Dy2WO6 (C2/c): calculated and measured properties

Formation energy: calculated: r2SCAN -3.337 eV/atom | measured: -2866 kJ/mol, or -3.3 eV/atom (formation enthalpy, 298 K)